{"formula": "AlZnAg2Te4", "sg": "C2", "xc": "r2SCAN+D4", "cell volume per atom [Å³/atom]": 30}
{"formula": "In3AlN3As", "sg": "Pm", "xc": "r2SCAN+rVV10", "cell volume per atom [Å³/atom]": 17}
{"formula": "Ag2Rb3CsPAs", "sg": "Pm", "xc": "PBEsol", "cell volume per atom [Å³/atom]": 32}
{"formula": "Ti2TaMo6", "sg": "C2/m", "xc": "PET-MAD-S 1.6 (machine-learned potential)", "cell volume per atom [Å³/atom]": 16}
{"formula": "CdMgTe2", "sg": "Cm", "xc": "PBEsol", "cell volume per atom [Å³/atom]": 34}
{"formula": "Y5Sc3As4P4", "sg": "C2/m", "xc": "PET-OMAD-S (machine-learned potential)", "cell volume per atom [Å³/atom]": 21}
{"formula": "Sc3As2Se", "sg": "Immm", "xc": "PET-OMat-S (machine-learned potential)", "cell volume per atom [Å³/atom]": 21}
{"formula": "Ta4C2SeS3", "sg": "Pm", "xc": "HSE06+D3(BJ)", "cell volume per atom [Å³/atom]": 15}